RPBE run on an O vacancy near the interface of SiO2 on Si(001), 0.0 Å into the Si from interface 1, total charge 0, reaction: among the atoms of Si-Si + HCl, a step that breaks Si-Si and Cl-H and forms Si-H, Si-H and Si-Cl (remark: one path at one site in one model; not checked against measurements) finished: EIS relative to neutral site + HCl(g) = 1.53 eV, final-state energy relative to the isolated neutral site and gas-phase HCl = 2.09 eV